Computed values

At the GGA-PBEsol level, iron chromium sulfide(001) (C2/m, No. 12) (15.3-Å-thick slab) (remark: doubtful: the result may have an error that comes from the set-up or the analysis) shows an electron work function of 5.00 eV.
At the HSE06 level, neutral Ga_Al (site 5 of 5) in GaAl5P2As4 (P3m1, No. 156) (supercell of 48 atoms) shows a calculated largest spacing between adjacent energy levels near the Fermi level of 2.031 eV and a calculated E_LUMO − E_HOMO of 2.031 eV.
At the r²SCAN level, neutral Va_Ru in Ru-Co-Pt-Al compound Ru2CoPtAl4 (Cmmm, No. 65) (supercell of 32 atoms) shows an average outward breathing displacement of the defect's nearest neighbours of -0.012 Å and a maximum change in position of a host atom of 0.040 Å.
According to GGA-PBEsol, ordered Ag2Al0.25Ga0.75 (Cm, No. 8) has a volume of 16.3 A^3/atom.